* HfTaC2 (R-3m): DFT-r2SCAN crystallographic density D_x 13.58 g/cm3, formation energy ΔE_cp relative to the most competing phases -14 meV/atom, crystal binding energy relative to isolated atoms 8.32 eV/atom, electronic density of states at the Fermi level N(E_F) 0.27 per eV per atom [observed: Ta0.5Hf0.5C (alloy, rock salt, Fm-3m): density = 13.6 g/cm³ (X-ray diffraction)]
* LiSiC (#164): DFT-r2SCAN crystallographic density D_x 2.08 g/cm3, formation energy ΔE_cp relative to the most competing phases 111 meV/atom, crystal binding energy relative to isolated atoms 4.77 eV/atom, electronic density of states at the Fermi level N(E_F) 0.02 per eV per atom
* Ni₄MnO₅ (nickel manganese oxide) (#166): r2SCAN+U crystallographic density D_x 6.48 g/cm3
* CaCl2-type CaBr2 (Pnnm): r2SCAN+rVV10 crystallographic density D_x 3.45 g/cm3, formation energy ΔE_cp relative to the most competing phases 6 meV/atom, crystal binding energy relative to isolated atoms 4.01 eV/atom [observed: density = 3.353 g/cm³ (given as specific gravity), cohesive energy = 3.76 eV per atom (heats of formation)]
* Sr₃Ru₂Sb₄O₁₈ (#162): DFT-r2SCAN crystallographic density D_x 5.34 g/cm3, formation energy ΔE_cp relative to the most competing phases 1 meV/atom, crystal binding energy relative to isolated atoms 4.85 eV/atom
* B3 LiCl: DFT-r2SCAN crystallographic density D_x 1.72 g/cm3, formation energy ΔE_cp relative to the most competing phases 6 meV/atom, crystal binding energy relative to isolated atoms 3.50 eV/atom [observed: LiCl (Fm-3m): cohesive energy = 3.4 eV per atom; LiCl (rock salt, Fm-3m): density = 2.073 g/cm³ (295 K, X-ray density)]
* Cs2Ag3 (Immm): DFT-PBEsol crystallographic density D_x 6.12 g/cm3, formation energy ΔE_cp relative to the most competing phases 86 meV/atom, electronic density of states at the Fermi level N(E_F) 0.26 per eV per atom
* Hf-Ta-Al compound HfTa₅Al₂ (#115): DFT-r2SCAN crystallographic density D_x 13.25 g/cm3, formation energy ΔE_cp relative to the most competing phases 121 meV/atom, crystal binding energy relative to isolated atoms 6.79 eV/atom, electronic density of states at the Fermi level N(E_F) 1.15 per eV per atom
* MgAl₂SnP₄ (magnesium aluminum tin phosphide) (#82): DFT-r2SCAN crystallographic density D_x 2.95 g/cm3, formation energy ΔE_cp relative to the most competing phases 13 meV/atom, crystal binding energy relative to isolated atoms 3.78 eV/atom
* TiMoGeSi₃ (#99): DFT-r2SCAN crystallographic density D_x 5.90 g/cm3, formation energy ΔE_cp relative to the most competing phases 152 meV/atom, crystal binding energy relative to isolated atoms 5.05 eV/atom, electronic density of states at the Fermi level N(E_F) 0.26 per eV per atom
* Pd₂Be₃Si (palladium beryllium silicide) (#166): DFT-r2SCAN crystallographic density D_x 6.91 g/cm3, formation energy ΔE_cp relative to the most competing phases 61 meV/atom, crystal binding energy relative to isolated atoms 4.41 eV/atom, electronic density of states at the Fermi level N(E_F) 0.17 per eV per atom
* HgZn2Sb3 (P21/c): DFT-r2SCAN crystallographic density D_x 7.04 g/cm3, formation energy ΔE_cp relative to the most competing phases 51 meV/atom, crystal binding energy relative to isolated atoms 1.86 eV/atom
* Pt-Cu compound PtCu₆ (#166): DFT-r2SCAN crystallographic density D_x 11.29 g/cm3, formation energy ΔE_cp relative to the most competing phases 52 meV/atom, crystal binding energy relative to isolated atoms 4.20 eV/atom, electronic density of states at the Fermi level N(E_F) 0.29 per eV per atom
* Cu₃Ta₇O₁₉ (copper tantalum oxide) (#11): r2SCAN+U crystallographic density D_x 8.58 g/cm3, formation energy ΔE_cp relative to the most competing phases 9 meV/atom
* YBi2Te4 (R-3m): rev-vdW-DF2 crystallographic density D_x 6.99 g/cm3, formation energy ΔE_cp relative to the most competing phases 115 meV/atom, electronic density of states at the Fermi level N(E_F) 0.60 per eV per atom
* TiNbO₄ (titanium niobium oxide) (#109): r2SCAN+U crystallographic density D_x 4.97 g/cm3, formation energy ΔE_cp relative to the most competing phases -11 meV/atom